crystal & symmetry & case & method & mean atomic volume [Å³/atom] \\
\hline
tetragonal ordered Hf$_{0.4}$Zr$_{0.6}$O$_2$ & I4/mmm & biaxially strained by +1% in the (001) plane & MACE-MPA-0 (machine-learned potential) & 11 \\